DFT results

Q: What does hybrid DFT (HSE06) give for interstitial Pt in ZrO2 in Pca21 (remark: a lower state may be missing; the guest may have taken a host atom's site; spin-orbit coupling matters here, and is left out; less sure for a partly filled d or f shell; the carriers may be the host's own; a charge may not be stable; the host's gap may be too narrow; this method missed its lab check)?
A: The (2−/4−) transition level above the valence band is 5.18 eV and the (2−/4−) transition level below the conduction band is 0.34 eV.

Task: estimate the DFT-PBEsol result for tetragonal (P42/nmc) HfO2 with Sc on 3.12% of the cation sites and F on 1.56% of the anion sites (stress-free, one quasi-random Hf31ScO63F cell) (remark: the same calculation in r2SCAN+rVV10 missed its lab check).
Answer: energy relative to the polar o-phase (Pca2_1) 77.1 meV per formula unit

Q: What does DFT-PBEsol give for perovskite GdScO3 ((001) film at +2% biaxial strain, space group P21/m) (remark: not checked against measurements)?
A: The deformation energy vs. the unstressed lattice is 40.3 meV per formula unit and the mean in-plane stress σ_∥ (tension positive) is 5.3 GPa.

Task: estimate the DFT (r2SCAN) result for diffusion of the interstitial H along the Σ5 (210)[001] symmetric tilt grain boundary in diamond-cubic Si (charge state q = -1) (remark: not checked against measurements; no finite-size charge correction).
Answer: energy barrier to migration along [001] 0.74 eV, energy barrier to migration along [1-20] 0.99 eV and lowest-direction migration energy relative to bulk 0.33 eV

Task: estimate the r2SCAN ΔSCF result for interstitial O in α-quartz SiO2 in P3221 (charge -2, atom: O with 2 Si at 1.67 to 1.75 Å, part of the defect) (remark: such values missed their lab check).
Answer: O 1s core-level shift relative to the perfect crystal -4.54 eV, initial-state term of ΔE_B(O 1s) (defective minus perfect crystal) -4.08 eV and screening contribution to the O 1s binding-energy shift with respect to the pristine crystal -0.46 eV

Q: What does HSE06 on r2SCAN geometries give for an In atom (bonded to 6 O; to 5 O without the defect; 2.77 Å from the defect) at interstitial H (charge -1; as a hydroxyl; nearest metals In at 2.6 Å, Zn at 2.7 Å, In at 2.8 Å, Zn at 2.8 Å and Zn at 2.9 Å) in a-InZnO (In:Zn = 1:2) (remark: such values missed their lab check, which had only other elements; a learned potential made the glass; metals trap two of the electrons, and in HSE06 such forms are almost never as stable as charge +1; includes a lasting rearrangement of the glass)?
A: The nuclear quadrupole interaction constant C_Q(¹¹⁵In) is -203 MHz.

Q: What does r2SCAN with HSE06 band edges give for a Zn_Ta center in B-tantalum pentoxide?
A: The lower end of the stable charge-state range is -3 e.

Task: estimate the RPBE on r2SCAN+rVV10 geometries result for one tantalum atom on an unsupported 1T-PtSe2 monolayer with two selenium vacancies, one on each side, at the closest possible distance (remark: the same calculation in r2SCAN+rVV10 missed its lab check; may not be converged; a lower state that displaces an atom of the sheet isn't counted).
Answer: −ΔE_ads at the most stable site, relative to the free atom 7.16 eV

Q: What does RPBE give for the Σ3 (441)/(225) ATGB with a [1-10] tilt axis in bcc-W (remark: not checked against measurements)?
A: The work of separation (W_sep) is 4.66 J/m2.

Q: What does DFT (r2SCAN) give for a P_Hf center in monoclinic hafnium oxide in P21/c, No. 14 (charge-state-specific ground-state geometry) (remark: not checked against measurements)?
A: The lowest principal value of the elastic dipole tensor for q = -1, E_F = E_VBM (positive = expansive) is 0.7 eV, the middle of the three eigenvalues of the elastic dipole P, charge state q = -1, Fermi level pinned at the VBM, P > 0 for expansion is 7.1 eV and the maximum eigenvalue of the elastic dipole tensor P_ij for q = -1 and E_F = E_VBM (positive = expansive) is 12.7 eV.

Task: estimate the r2SCAN-D4/SMD//B3LYP-D4 result for the aqueous cleavage of the Si-O bond of Si(CH3)3-OH (a cluster model of a low-k organosilicate) by HF with H3O⁺ (3 further explicit waters, etchant at 1 mol/L, its parts already together, direct path with no adduct) (remark: this method missed its lab check).
Answer: maximum Gibbs energy rise from the reactants or any minimum to a later transition state at 25 °C 59.2 kJ mol⁻¹ and decadic logarithm of the Eyring–Polanyi rate per bond in s⁻¹ at 25 °C with the pre-formed etchant complex at 1 mol dm⁻³ 2.4

Task: estimate the RPBE//rev-vdW-DF2 result for RhCl adsorbed on Rh(111) with a precoverage of 4.0 CO nm⁻² (supercell area of 1.01 nm²) (remark: the same calculation in rev-vdW-DF2 missed its lab check on clean surfaces).
Answer: energy of formation from Rh(s), HCl(g) and H2(g) 0.61 eV and coverage-induced change in adsorption energy from the clean surface (positive if weaker) 0.08 eV

Q: What does RPBE give for a Ge dangling bond (backed by three Ge) near the interface of GeO2 on Ge(001) (1.5 Å into the Ge from interface 2, total charge 0, reaction: Ge• + H2O → Ge-OH + H) (remark: one path at one site in one model; the released atom ends up bonded, not free; an end point may not be fully relaxed; not checked against measurements)?
A: The initial-state energy relative to the isolated neutral dangling bond and gas-phase H2O is 0.66 eV.

Task: estimate the optB88-vdW//rev-vdW-DF2 result for COOH* → CO2* + H* on the Mo/Si-terminated (110) surface of tetragonal MoSi2 (remark: not checked against measurements).
Answer: reaction energy E_rxn, non-interacting separate adsorbates -0.32 eV

Q: What does r2SCAN-D4/SMD//B3LYP-D4 give for Si–O bond cleavage in SiH3–OSiH3 (hydrogen silsesquioxane cluster model) by HF with H3O⁺ in aqueous solution (3 more waters included explicitly, 1 mol dm⁻³ etchant with its components already associated, proceeds associatively) (remark: this method missed its lab check)?
A: The maximum Gibbs energy rise from the reactants or any minimum to a later transition state at 25 °C is 54.4 kJ mol⁻¹ and the decadic logarithm of the Eyring–Polanyi rate per bond in s⁻¹ at 25 °C with the pre-formed etchant complex at 1 mol dm⁻³ is 3.3.

Task: estimate the HSE06 on r2SCAN geometries result for an O atom (bonded to 1 In, 1 Ga and 2 Zn; 3.11 Å from the defect) at interstitial H (charge -1; as a hydroxyl; nearest metals Zn at 2.3 Å, Zn at 2.4 Å, Ga at 3.0 Å, In at 3.0 Å and Zn at 3.0 Å) in low-density amorphous InGaZnO4 (5.53 g/cm³) (remark: such values missed their lab check; a learned potential made the glass; metals trap two of the electrons, and in HSE06 such forms are almost never as stable as charge +1; includes a lasting rearrangement of the glass).
Answer: ¹⁷O quadrupolar coupling constant C_Q 2.39 MHz

Q: What does LAK on r2SCAN geometries give for Bi-substituted Si3Ge (P-4m2, 2.08% of Ge atoms replaced, dopant density 2.5×10²⁰ cm⁻³) (atomically ordered alloy, neutral dopants on a regular lattice, r2SCAN cell of the dopant-free crystal, SOC off) (remark: not checked against measurements)?
A: The free-electron-to-donor ratio n/N_D is 1.

Task: estimate the RPBE result for a single Al adatom at an A-type step on Al(111) with Mn in every other edge site (remark: the same calculation in r2SCAN+rVV10 missed its lab check on barriers; the added element's arrangement is assumed).
Answer: step-descent barrier by hopping, from the upper step edge 0.007 eV and energy barrier for an adatom at the upper step edge to descend by exchange with a step-edge atom 0.007 eV

Q: What does harmonic transition-state theory on RPBE//rev-vdW-DF2 give for the bond scission of adsorbed CH3C(CH)NC(CH3)NC(CH2)CH2 that gives CH3C(C)NC(CH3)NC(CH2)CH2* and H* on copper (111)?
A: The 200 °C forward rate constant, log10(k/s⁻¹) is -6.4, the 300 °C forward rate constant, log10(k/s⁻¹) is -3.0, the 400 °C forward rate constant, log10(k/s⁻¹) is -0.5 and the log10 of the reverse rate constant in s⁻¹ at 300 °C, per site at unit coverages is 6.7.

Task: estimate the DFT (LDA) result for KNbO3 with the perovskite structure (coherently strained (001) film, biaxial ε_∥ = -3%, P4mm symmetry) (remark: not checked against measurements).
Answer: deformation energy vs. the unstressed lattice 109.1 meV per formula unit and mean in-plane stress σ_∥ (tension positive) -10.4 GPa

Q: What does r2SCAN+rVV10//rev-vdW-DF2 give for the ruthenium (10-11) surface with adsorbed CH3C (supercell area of 0.93 nm²)?
A: The mean reaction energy per adsorbate for forming the adlayer from CH4(g) and H2(g), at 8.6 nm⁻² is 0.95 eV, the mean reaction energy per adsorbate for forming the adlayer from CH4(g) and H2(g), at 9.7 nm⁻² is 1.15 eV and the mean reaction energy per adsorbate for forming the adlayer from CH4(g) and H2(g), at 10.8 nm⁻² is 1.33 eV.

Task: estimate the DFT (LDA) result for polar orthorhombic (Pca21) Hf0.75Zr0.25O2 with La on 12.5% of the cation sites and compensating vacancies on 3.12% of the O sites (stress-free, one quasi-random Hf21Zr7La4O62 cell).
Answer: orientationally averaged static dielectric constant, clamped cell 25.5, clamped static relative permittivity along a (long axis) 22.4, ε_22(0), electronic plus ionic, at fixed strain 25.1 and clamped static relative permittivity along the polar axis c 29.0

Q: What does r2SCAN + Kubo-Greenwood on PBEsol geometries give for randomly placed Si atoms on Ta sites in Ta2N in P-3m1 (3.0 per 100 lattice sites, or 5% of the Ta sites, atoms at rest, averaged over directions) (remark: not checked against measurements; many defects may have changed form on relaxing)?
A: The ρ_0 is 39.8 micro-ohm cm and the specific residual resistivity of the defects ρ_0/c is 13 μΩ cm per % of sites.

Task: estimate the LDA on r2SCAN+rVV10 geometries result for a shorted capacitor of polar (Pca21) HfO2 (001) between V-ended VN(111) electrodes (8 cation planes thick, rock-salt VN strained to fit the film, abrupt single-domain model, polarization counted from cubic fluorite) (remark: not checked against measurements).
Answer: E_z in the film (+z along the out-of-plane polarization) 1.8 MV/cm